Calculated properties

formula	space group	system	theory	remark	magnetic moment [μB/atom]
ZrMn2B2	I4/mmm, tetragonal	-	r2SCAN	-	0.72
CrGeO4	I41md	-	TM	-	0.33
Pt4Ni4Ga	-	(100)-oriented slab, slab thickness of about 8 Å, surface indexed in the ordered cell	LDA	doubtful	0.30
TlCrO2Cl2	Pmm2, orthorhombic	two-dimensional crystal, 1-layer slab	r2SCAN+rVV10	-	0.50
AgFeRh4AlGa	I-4m2	-	r2SCAN	-	0.61
CsNiBr3	P63/mmc	(11-20) surface, 14.8 Å film	LDA	-	0.40
(110)-oriented Fe3Al2B2 surface	Cmmm, orthorhombic	thickness t = 14.2 Å	optB88-vdW	-	0.37
AgMnSe2	R3m, rhombohedral	-	HISS	not the ground state	1.00
Fe3Ni4Pd	Cmmm, orthorhombic	-	WC	-	1.39
FeCoSn4	I422	(100) surface, 12.6 Å film	r2SCAN	-	0.56
Pt2Pd2Sn	-	(100)-oriented slab, approximately 9 Å in thickness, {100}-oriented in the parent tetragonal frame, cobalt in place of the outermost palladium	HSE06	-	0.40
(10-10)-oriented NiAgCu4 surface	P-3m1, trigonal	thickness t = 4.5 Å	r2SCAN	-	0.09